{"formula": "4H-SiC", "sg": "P63mc", "case": "F on C's site next to interstitial O, 4H polytype, charge 0, Cs symmetry", "xc": "RPBE at r2SCAN's lattice", "mean distance from O to 2 Si neighbours (for the defect's O, 96-site cell, one k-point) [Å]": 1.654, "mean distance from F to 2 Si neighbours (for the defect's F, 96-site cell, one k-point) [Å]": 1.789}